Calculated properties

Ga2Al6N7P (No. 156), mercury-for-aluminum substitution (Hg_Al) (site 6 of 6), 1 in 18 by DFT-PBEsol -> near-Fermi-level density of states (DOS, window half-width ≈ 0.4 eV) 0.025 states/eV per atom
La2SbTe3 (P4/nmm), P substituting for Te (site 1 of 3), 8.33% P by DFT-PBEsol -> near-Fermi-level density of states (DOS, window half-width ≈ 0.4 eV) 0.282 states/eV per atom
Zr2ZnN (No. 63), (001) surface plane, 8.8 Å film by DFT-r2SCAN -> workfunction 3.47 eV
ordered Ta2W0.5Mo0.5 (No. 123), (110) surface plane, 9.1 Å film by DFT-r2SCAN -> surface energy γ 2.76 J/m^2
As2O3, neutral oxygen vacancy (V_O) (site 2 of 3) in a sheet, 20-atom cell, O-rich by DFT-HSE06 -> energy of formation 3.02 eV
Sr2ZnS3 (No. 62), cadmium-for-zinc substitution (Cd_Zn), 1 in 8 by DFT-HSE06 -> calculated largest gap near EF 3.392 eV, calculated gap between the highest occupied and lowest unoccupied levels 3.392 eV
BaLa5Sb6 (No. 12), potassium-for-lanthanum substitution (K_La) (site 3 of 3), 1 in 15 by DFT-r2SCAN -> near-Fermi-level density of states (DOS, window half-width ≈ 0.4 eV) 0.625 states/eV per atom
Ni3Te2Se4 (No. 12), (010) surface plane, 5.5 Å film by DFT-HSE06 -> workfunction 5.02 eV